Al$_{9}$Sr$_{3}$Zn$_{2}$ (Immm, No. 71)
functional: DFT-r2SCAN
volume per atom: 21.4 Å³ per atom

Al$_{2}$GaRhSc$_{3}$Si$_{2}$ (Amm2, No. 38)
functional: DFT-r2SCAN
volume per atom: 16.9 Å³ per atom

Bi$_{4}$S$_{7}$Sb (Cm, No. 8)
functional: r2SCAN+rVV10
volume per atom: 25.4 Å³ per atom

CoIr$_{2}$Ta (P4/mmm, No. 123)
functional: DFT-r2SCAN
volume per atom: 14.1 Å³ per atom

Ba3In2Sb4 (Pnnm)
functional: r2SCAN+rVV10
volume per atom: 37.7 Å³ per atom

AgAu$_{4}$Zn$_{8}$ (Pmm2, No. 25)
functional: DFT-r2SCAN
volume per atom: 15.8 Å³ per atom

HfN$_{8}$Na$_{4}$U$_{3}$ (R-3m, No. 166)
functional: DFT-r2SCAN
volume per atom: 14.4 Å³ per atom

Bi$_{3}$O$_{2}$Sr$_{7}$ (I4/mmm, No. 139)
functional: r2SCAN+rVV10
volume per atom: 29.6 Å³ per atom